Computed values

Within RPBE//rev-vdW-DF2, the reaction Mo2N(s) + MoO2Br2(g) → MoBr2(s) + MoO2(s) + MoN(s) (remark: this method missed its lab check, putting depositions too far uphill) is found to have a ΔE_elec of reaction of -0.66 eV, a ΔrG at 200 °C, pi = 1 bar for every gas of 0.60 eV, a ΔrG at 300 °C, pi = 1 bar for every gas of 0.85 eV and a ΔrG at 400 °C, pi = 1 bar for every gas of 1.10 eV.

Within RPBE//rev-vdW-DF2, the reaction Ru(CH2CHCHCH2)(PhEt)(g) + 32/3 O3(g) → Ru(s) + 12 CO2(g) + 8 H2O(g) (PhEt: ethylbenzene) (remark: this method missed its lab check, putting depositions too far uphill) is found to have a ΔE_elec of reaction of -81.73 eV, a ΔrG at 200 °C, pi = 1 bar for every gas of -86.82 eV, a ΔrG at 300 °C, pi = 1 bar for every gas of -87.98 eV and a ΔrG at 400 °C, pi = 1 bar for every gas of -89.12 eV.

Within RPBE//rev-vdW-DF2, the reaction Ti(N(CH3)2)4(g) + 4 SiH2I2(g) → TiSi2(s) + 2 SiI4(g) + 2 HN(CH3)2(g) + 2 CH3NCH2(g) + 4 H2(g) (remark: this method missed its lab check, putting depositions too far uphill) is found to have a ΔE_elec of reaction of 1.99 eV, a ΔrG at 200 °C, pi = 1 bar for every gas of -0.99 eV, a ΔrG at 300 °C, pi = 1 bar for every gas of -1.55 eV and a ΔrG at 400 °C, pi = 1 bar for every gas of -2.12 eV.

Within RPBE//rev-vdW-DF2, the net reaction IrF6 (gas) + 1/2 Si3H8 (gas) ⟶ IrSi (solid) + 1/2 SiF4 (gas) + 4 HF (gas) (remark: this method missed its lab check, putting depositions too far uphill) is found to have a ΔE_elec of reaction of -9.71 eV, a ΔrG at 200 °C, pi = 1 bar for every gas of -11.35 eV, a ΔrG at 300 °C, pi = 1 bar for every gas of -11.73 eV and a ΔrG at 400 °C, pi = 1 bar for every gas of -12.10 eV.

the reaction 5 Ti(C6H6)2(g) + 3 SiH4(g) → Ti5Si3(s) + 10 C6H6(g) + 6 H2(g) was studied in RPBE//rev-vdW-DF2 (remark: this method missed its lab check, putting depositions too far uphill), where its ΔE_elec of reaction equals -8.28 eV, its ΔrG at 200 °C, pi = 1 bar for every gas equals -13.04 eV, its ΔrG at 300 °C, pi = 1 bar for every gas equals -14.01 eV and its ΔrG at 400 °C, pi = 1 bar for every gas equals -14.99 eV.

the reaction 3/4 Co(s) + H2O2(g) → 1/4 Co3O4(s) + H2O(g) was studied in r²SCAN+rVV10//rev-vdW-DF2 (remark: not checked against measurements), where its ΔE_elec of reaction equals -3.66 eV, its ΔrG at 200 °C, pi = 1 bar for every gas equals -3.52 eV, its ΔrG at 300 °C, pi = 1 bar for every gas equals -3.49 eV and its ΔrG at 400 °C, pi = 1 bar for every gas equals -3.46 eV.

the reaction ZrBr4(g) + 4 SiH2I2(g) → ZrSi2(s) + 2 SiBr2(g) + 4 H2(g) + 8 I(g) was studied in r²SCAN+rVV10//rev-vdW-DF2 (remark: this method missed its lab check, putting depositions too far uphill), where its ΔE_elec of reaction equals 17.96 eV, its ΔrG at 200 °C, pi = 1 bar for every gas equals 13.31 eV, its ΔrG at 300 °C, pi = 1 bar for every gas equals 12.37 eV and its ΔrG at 400 °C, pi = 1 bar for every gas equals 11.43 eV.

the reaction Cu(hfac)2(g) + [AlCl3]2(g) + 21/2 H2(g) → CuAl(s) + Al(hfac)Cl2(g) + CH3CCH(g) + C2H4(g) + 4 HCl(g) + 2 H2O(g) + 6 HF(g) (hfac: hexafluoroacetylacetonate) was studied in rev-vdW-DF2 (remark: this method missed its lab check, putting depositions too far uphill), where its ΔE_elec of reaction equals -0.74 eV, its ΔrG at 200 °C, pi = 1 bar for every gas equals -2.59 eV, its ΔrG at 300 °C, pi = 1 bar for every gas equals -3.20 eV and its ΔrG at 400 °C, pi = 1 bar for every gas equals -3.78 eV.

Within r²SCAN+rVV10//rev-vdW-DF2, the reaction Ni(iPr-amd)2(g) + Al(CH3)3(g) + 1/2 H2(g) → NiAl(s) + 2 CH3CH(CH3)NC(CH3)NC(CH3)CH3(g) + 3 CH4(g) (iPr-amd: N,N'-diisopropylacetamidinate) (remark: this method missed its lab check, putting depositions too far uphill) is found to have a ΔE_elec of reaction of -2.46 eV, a ΔrG at 200 °C, pi = 1 bar for every gas of -4.23 eV, a ΔrG at 300 °C, pi = 1 bar for every gas of -4.58 eV and a ΔrG at 400 °C, pi = 1 bar for every gas of -4.92 eV.

the reaction 1/2 [Al(N(CH3)2)3]2(g) + 1/4 [CuCl]4(g) → Cu(s) + Al(N(CH3)2)2Cl(g) + CH3NCH2(g) + 1/2 H2(g) was studied in optB88-vdW//rev-vdW-DF2 (remark: this method missed its lab check, putting depositions too far uphill), where its ΔE_elec of reaction equals 1.23 eV, its ΔrG at 200 °C, pi = 1 bar for every gas equals -0.35 eV, its ΔrG at 300 °C, pi = 1 bar for every gas equals -0.64 eV and its ΔrG at 400 °C, pi = 1 bar for every gas equals -0.93 eV.

the reaction Pt(CH3)3Cp(g) → Pt(s) + 4 C2H2(g) + 3 H2(g) was studied in RPBE//rev-vdW-DF2 (remark: this method missed its lab check, putting depositions too far uphill), where its ΔE_elec of reaction equals 8.06 eV, its ΔrG at 200 °C, pi = 1 bar for every gas equals 3.17 eV, its ΔrG at 300 °C, pi = 1 bar for every gas equals 2.34 eV and its ΔrG at 400 °C, pi = 1 bar for every gas equals 1.50 eV.

the reaction Hf(N(CH3)2)3Cp(g) + 1/3 Si3H8(g) → HfSi(s) + 4 C2H4(g) + 3 HCN(g) + 10/3 H2(g) was studied in r²SCAN+rVV10//rev-vdW-DF2 (remark: this method missed its lab check, putting depositions too far uphill), where its ΔE_elec of reaction equals 8.84 eV, its ΔrG at 200 °C, pi = 1 bar for every gas equals 1.71 eV, its ΔrG at 300 °C, pi = 1 bar for every gas equals 0.42 eV and its ΔrG at 400 °C, pi = 1 bar for every gas equals -0.86 eV.